Calculated properties

RuxCr1−xSi (x = 0.75) (P2_13), random substitutional alloy; DFT (r2SCAN); mixing energy: -15.9 meV/atom; interaction parameter: -0.169 eV per shared site; density: 7.52 g/cm³; volume above Vegard's law: 0.4 %
CNbTaTe2 (P3m1); r2SCAN+rVV10; exfoliation energy: 26.4 meV/Å²; exfoliation energy: 53 meV/atom; layer states at Fermi level: 0.21 per eV per atom; layer band overlap: 0.29 eV; layer step in vacuum level: 0.11 eV
ZnGaAsS (R3m), As vacancy, in the growth that favours it most; r2SCAN with HSE06 band edges (remark: further charges may be stable); formation energy with Fermi level at valence band top (charge +3): 1.89 eV; formation energy with Fermi level at valence band top (charge +2): 2.14 eV; formation energy with Fermi level at valence band top (charge +1): 1.81 eV; formation energy with Fermi level at valence band top (charge 0): 2.56 eV; formation energy with Fermi level at valence band top (charge -1): 3.34 eV; formation energy with Fermi level at valence band top (charge -2): 5.02 eV
As2CuO8Sr2(2 0 -1) surface (C2/m), Sr-terminated, with O beneath; DFT (r2SCAN); moment within spheres of topmost atoms (Cu): 0.68 μB